Task: estimate the PET-OMat-S (machine-learned potential) result for alpha-diplatinum silicide.
Answer: formation energy -0.72 eV/atom
In the lab, it shows a formation enthalpy of -213.4 kJ/mol.

Q: What does DFT-LDA give for orthorhombic MgHfH₃ (Cmcm) (remark: doubtful: it includes the strain energy of another functional's geometry)?
A: The formation energy is -0.34 eV/atom.

Task: estimate the GFN1-xTB (tight binding) result for AlGa5N6 (Cm).
Answer: shear modulus (Hill average) 52.12 GPa, Young's modulus (Hill average) 132.7 GPa, Poisson's ratio (Hill average) 0.273, Vickers hardness (empirical estimate) 7.870 GPa, longitudinal speed of sound in a polycrystal 5.811 km/s and transverse speed of sound in a polycrystal 3.245 km/s

Q: What does DFT (PBEsol) give for WZ gallium(III) arsenide?
A: The shear modulus (Hill average) is 42.72 GPa, the Young's modulus (Hill average) is 106.4 GPa, the elastic constant C11 is 132.9 GPa, the elastic constant C12 is 45.29 GPa and the elastic constant C13 is 29.03 GPa.
Measurements on GaAs (F-43m) find a Young's modulus of 119 GPa (single crystal). Measurements on GaAs (zincblende, F-43m) find a shear modulus of 48.8 GPa (isotropic polycrystal average).

Task: estimate the PET-OMat-S (machine-learned potential) result for ErReNi4 (F-43m).
Answer: shear modulus (Hill average) 44.80 GPa, Young's modulus (Hill average) 123.0 GPa, elastic constant C11 231.3 GPa, elastic constant C12 126.6 GPa and elastic constant C44 40.37 GPa

Q: What does DFT (PBE) give for triclinic AgGeF₆ (P-1)?
A: The volume is 14.5 Å³/atom.

Task: estimate the PBE+D3(BJ) result for GaScBAs3 (P63mc).
Answer: density 5.769 g/cm³, mean distance to the nearest neighbour 2.458 Å, lattice constant a 3.487 Å, lattice constant c 19.14 Å and mean distance from the Sc site to its first shell of neighbours 2.654 Å

Task: estimate the DFT (PBE) result for tetragonal ordered Mg₀.₅Zn₀.₅O (P-4m2) (-1.2% biaxial strain in the (001) plane).
Answer: strain normal to the (001) plane 1.766 %

Q: What does DFT (PBE) give for trigonal Cd₈SSe₄Te₃ (P3m1) (+0.5% biaxial strain in the (0001) plane)?
A: The lattice constant a is 4.495 Å, the lattice constant c is 29.12 Å, the density is 5.311 g/cm³, the mean distance to the nearest neighbour is 2.710 Å, the shortest distance from Cd to its first shell of neighbours is 2.570 Å and the longest distance from Cd to its first shell of neighbours is 2.869 Å.

Task: estimate the DFT (PBE) result for rutile-type ruthenium(IV) oxide.
Answer: elastic constant C33 526.0 GPa, elastic constant C44 112.5 GPa and Poisson's ratio (Hill average) 0.330

Q: What does r2SCAN meta-GGA give for monoclinic ZrNb₂MoN₄ (Cm) (+3% biaxial strain in the (100) plane, other dimensions held)?
A: The mean distance to the nearest neighbour is 2.247 Å, the shortest distance from Zr to its first shell of neighbours is 2.295 Å and the longest distance from Zr to its first shell of neighbours is 2.350 Å.

Q: What does rSCAN give for hexagonal WMoO₂S₂ (P-6m2) (at 6 GPa)?
A: The density of states within about 0.2 eV of the Fermi level is 0.112 states/eV per atom.

Q: What does GFN1-xTB (tight binding) give for trigonal GeSi₃C₃Sn (P3m1)?
A: The elastic constant C33 is 308.7 GPa and the elastic constant C44 is 51.69 GPa.

Task: estimate the GFN1-xTB (tight binding) result for monoclinic Si₆Ge₅C (Cm) (+5.4% shear strain between [001] and [010]) (remark: doubtful: the gap is so narrow that the bands may be crossed or inverted).
Answer: calculated band gap 0.13 eV

Task: estimate the rev-vdW-DF2 result for trigonal CdPbAsCl (P3m1) (on the lattice of CdPbPCl).
Answer: density of states within about 0.2 eV of the Fermi level 0.195 states/eV per atom

Task: estimate the DFT (PBE) result for rhombohedral Fe₂CoMn (R3m) (-1% biaxial strain in the (0001) plane) (remark: doubtful).
Answer: magnetic moment 0.89 μB/atom

Task: estimate the PET-OMAD-S (machine-learned potential) result for Al3NPAs (Imm2).
Answer: bulk modulus 100 GPa

Task: estimate the DFT (PBE) result for tetragonal ordered W₀.₅Mo₀.₅O₃ (P4/nmm) (P4/nmm order with 33% unlike pairs) (remark: doubtful: it includes the strain energy of another functional's geometry).
Answer: energy relative to the P4/nmm order with 100% unlike pairs -0.958 meV/atom

Q: What does PBE+D3(BJ) give for tetragonal MgSnO₂ (P4mm)?
A: The hole mass (harmonic mean over directions) is 1.618 m_e.

Task: estimate the WC result for rhombohedral VNbCN (R3m).
Answer: density of states within about 0.2 eV of the Fermi level 0.434 states/eV per atom and mean Fermi velocity 4.515 10⁵ m/s

Task: estimate the RPBE result for hexagonal CoAg₃ (P-6m2) (+1% biaxial strain in the (0001) plane).
Answer: magnetic moment 0.46 μB/atom

Task: estimate the PET-MAD-S 1.6 (machine-learned potential) result for trigonal B₃NPAs (P3m1) (remark: without LO-TO splitting).
Answer: highest zone-center phonon 1012 cm-1

Task: estimate the HSE03 result for orthorhombic bismuth niobate (Cmmm) (at 12 GPa).
Answer: calculated band gap 1.86 eV
When BiNbO4 (phase not stated) at ambient pressure is measured, the band gap is 2.6 eV.

Task: estimate the DFT-LDA result for hexagonal Cr₆GaBi (P-6m2).
Answer: magnetic moment 0.00 μB/atom

Task: estimate the RPBE result for YNbO4 (P2/c) (-2% biaxial strain in the (010) plane).
Answer: energy relative to the unstrained cell 9.631 meV/atom and mean in-plane stress, positive in tension -6.179 GPa

Task: estimate the DFT-LDA result for a sheet of GeS.
Answer: lowest optical phonon at the zone centre (negative if imaginary) -37.65 cm⁻¹

Task: estimate the PET-OMat-S (machine-learned potential) result for orthorhombic AgCuAl₂ (Imm2).
Answer: formation energy -0.07 eV/atom

Q: What does DFT (PBEsol) give for tetragonal TaNi₂ (I4/mmm) (at 15 GPa) (remark: doubtful: differences from other cells or methods may come from unequal k-meshes, smearings or other settings; without LO-TO splitting)?
A: The highest zone-center phonon is 278 cm-1.

Q: What does PET-OMAD-S (machine-learned potential) give for trigonal ZnHgSSe (P3m1)?
A: The volume is 23.8 Å³/atom.

Task: estimate the r2SCAN meta-GGA result for high quartz (silicon dioxide) (+2% biaxial strain in the (11-20) plane, other dimensions held).
Answer: mean in-plane stress, positive in tension 6.376 GPa

Q: What does DFT (PBEsol) give for rhombohedral Sn₅Ge₄C (R3m)?
A: The calculated band gap is 0.00 eV.

Task: estimate the DFT (PBEsol) result for AuCu3-type ScIn₃ (remark: doubtful).
Answer: density of states within about 0.2 eV of the Fermi level 0.515 states/eV per atom and mean Fermi velocity 5.747 10⁵ m/s